Calculated properties

cubic zirconium titanium nitride Zr3TiN4 (space group Pm-3m) by PBE → density of states within about 0.4 eV of the Fermi level 0.397 states/eV per atom, energy of mixing from TiN and ZrN in the Fm-3m structure 42.41 meV/atom
B2 RuAl (space group Pm-3m) by RPBE → density of states within about 0.4 eV of the Fermi level 0.746 states/eV per atom